Calculated properties

formula & symmetry & method & result \\
\hline
InSiS & P-3m1 & r²SCAN+rVV10 & average volume per atom 24.3 Å3/atom \\
Hf₃S₈Sr₂ & C2/m & the RPA on the bulk modulus (on r²SCAN's orbitals) & bulk modulus K calculated within the RPA 58 GPa \\